Task: estimate the DFT-PBEsol result for tetragonal BaSrSn₂N₄ (space group I4̄, no. 82) (+0.5% uniaxial strain along [110]).
Answer: softest optical mode frequency at q = 0 (negative if unstable) 105.3 1/cm